Computed values

r2SCAN predicts that Ga3AlPAs3 (Amm2) (+0.75% biaxial strain in the (001) plane) has a calculated band gap E$_{g}$ of 1.3 eV.
PBEsol predicts that LaPt$_{4}$Zn (Cmmm) has an elastic Debye temperature θ$_{D}$ of 257.8 K.